Ba3Sb2P4 (C2/c) | DFT (PBEsol) | atomic volume: 30.4 Å^3/atom
Hf-V-In compound HfV2In (P4/mmm) | r2SCAN meta-GGA (remark: not the ground state; doubtful) | crystal density: 9.556 g/cm^3 | average nearest-neighbour interatomic distance: 2.840 Å | lattice constant a: 4.308 Å | unit-cell parameter c: 3.701 Å | average V-site bond length (12 nearest neighbors): 2.908 Å
sodium lithium zinc telluride (NaLiZnTe2) (P3m1) | DFT (PBEsol) | me*: 0.11 m0
Rh-Co compound RhCo (R-3m) | vdW-DF-cx (remark: doubtful: it includes the strain energy of another functional's geometry) | E − E(C2/m): 16.42 meV per atom
Rb3NbSe3Te (Cmc21), Cm ordered phase, 40% dissimilar pairs | PBEsol+SOC | computed band gap: 1.50 eV
sodium iron antimonide (NaFe2Sb2) (I4/mmm) | PET-OMat-S (machine-learned potential) (remark: without LO-TO splitting) | highest-frequency Γ mode without LO–TO splitting: 240 cm⁻¹
ordered W1.5Mo1.5Ni (P4mm) | HSE12+SOC | computed band gap: 0.00 eV
SnGeSSe (Pm) | GW (G0W0@r2SCAN) | computed band gap: 0.72 eV
ordered Si0.5Ge0.5O2 (Cmmm) | r2SCAN meta-GGA | computed band gap: 3.97 eV
Ta-V-Co compound Ta3VCo2 (Fmm2), +1% [001] uniaxial strain | optPBE-vdW | atomic volume: 15.0 Å^3/atom
MnFe3PtNi3 (Imm2), -1% biaxial strain in the (001) plane | vdW-DF2 | magnetization M: 1.55 μB/atom
NbSn3S5Se3 (Cm) | MS1 | DOS near EF (about ±0.4 eV): 0.306 states/eV per atom
Ru-Cu-Al compound RuCu3Al (I4mm) | SevenNet-l3i5 (machine-learned potential) (remark: doubtful: the cell is unstable against strain in DFT) | elastic constant C11: 120.7 GPa | elastic constant C12: 147.3 GPa | elastic constant C13: 142.9 GPa | elastic constant C33: 191.2 GPa | elastic constant C44: 69.54 GPa
GaAl6NAs6 (Cm) | mTASK | computed minimum direct band gap: 1.654 eV
In2GaSe2S (P3m1) | r2SCAN+D3(BJ) | atomic volume: 26.7 Å^3/atom
CI2Se4 (Pna21), under 6 GPa | HISS | computed minimum direct band gap: 2.297 eV
nickel aluminum telluride (Ni6AlTe2) (I4mm), +1.5% [001] uniaxial strain | DFT (PBEsol) | DOS near EF (about ±0.2 eV): 0.620 states/eV per atom | E(ε) − E(0): 0.687 meV per atom | tension-positive uniaxial stress: 1.161 GPa
Nb-Fe-Al compound Nb6FeAl2 (P-62m) | DFT-LDA (remark: doubtful: it includes the strain energy of another functional's geometry) | formation enthalpy: -0.15 eV/atom
Ca-Y-Cu-Ga compound CaYCu2Ga (Imm2) | HISS | computed band gap: 0.00 eV
barium strontium oxide (BaSr5O6) (C2/m) | MACE-MPA-0 (machine-learned potential) | polycrystalline shear modulus in the Voigt-Reuss-Hill approximation: 51.83 GPa | isotropic Young's modulus in the Voigt–Reuss–Hill (VRH) scheme: 128.5 GPa | Poisson's ratio from the Hill-averaged bulk and shear moduli: 0.239 | longitudinal sound speed in the polycrystalline material: 5.450 km s⁻¹ | transverse sound velocity vt of the polycrystalline aggregate: 3.191 km s⁻¹ | elastic Debye temperature θD: 400.1 K
lead mercury sulfide (Pb2HgS3) (Immm) | SCAN | computed band gap: 0.00 eV
IrIn2 (Fm-3m), on the lattice of IrPb2 | BEEF-vdW | compression modulus: 40 GPa
Sc2TiPd (P4/mmm) | r2SCAN meta-GGA | atomic volume: 19.2 Å^3/atom
Ti-Ta-Cu compound TiTa2Cu (P4mm) | r2SCAN+rVV10 | DOS near EF (about ±0.2 eV): 0.935 states/eV per atom | avg. Fermi velocity vF: 3.682 10⁵ m/s